According to DFT-r2SCAN, MgZnO<sub>2</sub>:Ga (space group Pmc2₁) with Ga substituting 12.5% of Zn, [Ga_Zn] = 2.6×10²¹ cm⁻³ (ordered alloy, periodic array of neutral dopants, at the undoped r2SCAN lattice, no spin-orbit coupling) (remark: the same calculation in HSE06 missed its lab check) has a Fermi level above the valence band edge of 4.113 eV, a rise of the absorption edge of 1.482 eV, an optical effective mass of the electrons of 0.603 m_e and a unscreened plasma energy of 2.46 eV.
According to DFT-r2SCAN, heavily doped InP (F-43m) with 3.12% substitution of In by Zr ([Zr] = 6.1×10²⁰ cm⁻³) (periodic array of neutral dopants, at the undoped r2SCAN+rVV10 lattice, site symmetry -42m, no spin-orbit coupling) (remark: the same calculation in HSE06 missed its lab check; another form is close in energy, and other methods may prefer it; the band is ill-defined at some k-points; dopant states pin the Fermi level, so the carrier count is an estimate) has a Fermi level above the valence band edge of 1.413 eV and a rise of the absorption edge of 0.345 eV.